Computed values

Compound  Space group  Method  Calculated smallest valence-to-conduction band separation at the same k-point [eV]
NaAgO2  P21/c  r²SCAN  1.11